At the ωB97X-D3(BJ) level, gaseous Mg(tBu)Cl (name: (tert-butyl)chloromagnesium) shows a centre-to-ligand Mg–C distance of 2.096 Å, a distance between Mg and Cl of 2.193 Å and an angle C-Mg-Cl of 179 °.